{"formula": "Sc6PdSi2", "sg": "P-62m, hexagonal", "xc": "MS1", "average DOS within approximately ±0.2 eV of the Fermi level [states/eV per atom]": 1.421}
{"formula": "CoCu3Al5", "sg": "I-4m2, tetragonal", "xc": "PET-OMat-S (machine-learned potential)", "lowest optical phonon frequency at Γ (imaginary shown as negative) [cm⁻¹]": 72.04}
{"formula": "ZrSnO4(100)", "sg": "I-4m2, tetragonal", "case": "film thickness 7.9 Å", "xc": "r²SCAN", "EA [eV]": 3.86}
{"formula": "TiHf4NbC6", "sg": "P3m1, trigonal", "case": "phosphorus-for-carbon substitution (site 1 of 6), 1 of 24 replaced", "xc": "r²SCAN", "unit-cell parameter a [angstrom]": 3.248, "unit-cell parameter c [angstrom]": 15.89, "mean dopant–neighbour distance over the 6 closest atoms [angstrom]": 2.436, "ΔV_atom/V_atom [%]": 1.777}